- NiCuGe [P4/nmm]: DFT (r2SCAN) volume per atom 13 A^3/atom